Computed values

Formula; Space group; System; Functional; Remark; ΔE_sub [eV]
Nb₆NiAu; Pm3̄, #200; substitutional Pt on the Ni site (Pt_Ni), 1 out of 4; PET-OMat-S (machine-learned potential); -; -1.49
Mg₈Ag₂In; Imm2, #44; substitutional Cd on the In site (Cd_In), 1 out of 4; PET-MAD-S 1.6 (machine-learned potential); -; 0.17
half-Heusler TiPtGe; -; substitutional Ir on the Ge site (Ir_Ge), 1 out of 8; r2SCAN; -; 3.31
Nb2AlC MAX phase; P63/mmc; Au substituting for Al, 1 in 8; HSE06; doubtful; 0.84
Ga₂Al₄AsSb₅; P3m1, #156; substitutional Si on the Al site (Si_Al) (site 2 of 4), 1 out of 16; PBEsol+D3(BJ); doubtful: it includes the strain energy of another functional's geometry; 1.13
Ti₅Ga₂Sn; Fmmm, #69; substitutional Al on the Sn site (Al_Sn), 1 out of 4; OFR2; doubtful: it includes the strain energy of another functional's geometry; 0.51
Ni₂PO₅; Fddd, #70; substitutional S on the P site (S_P), 1 out of 4; vdW-DF-cx; doubtful: it includes the strain energy of another functional's geometry; 3.47
LaRuFeP₂; I4̄m2, #119; substitutional Hf on the La site (Hf_La), 1 out of 5; r2SCAN+SOC; -; 2.53
ordered Sn₀.₃₇₅Ge₀.₆₂₅Se₀.₁₂₅Te₀.₈₇₅; P1, #1; substitutional Ga on the Ge site (Ga_Ge) (site 5 of 5), 1 out of 10; MS1; doubtful: it includes the strain energy of another functional's geometry; -0.25
Ag2CdSnS4; Pmn21; Zn substituting for Ag, 1 in 8; vdW-DF2; doubtful: it includes the strain energy of another functional's geometry; -0.71
ordered Ga₀.₈₇₅Al₀.₁₂₅P₀.₂₅As₀.₇₅; R3m, #160; substitutional In on the Ga site (In_Ga) (site 4 of 7), 1 out of 21; MACE-MPA-0 (machine-learned potential); -; 0.29
Mg₅IrPd₄; P4/mmm, #123; substitutional Pt on the Ir site (Pt_Ir), 1 out of 4; HSE06; -; -1.18
monoclinic InVO₄; C2/m, #12; substitutional Sb on the In site (Sb_In) (site 1 of 2), 1 out of 4; HSE06; -; 1.60
Cs2PdF4; P4/mmm; Ba substituting for Cs, 1 in 8; LDA; doubtful: it includes the strain energy of another functional's geometry; -2.05
Y₂IrGa₃; P6₃/mmc, #194; substitutional Ge on the Ga site (Ge_Ga), 1 out of 18; PBEsol; -; 0.34
La₄CuO₇; C2/m, #12; substitutional Hf on the La site (Hf_La) (8-fold site), 1 out of 12; PET-MAD-S 1.6 (machine-learned potential); -; -0.05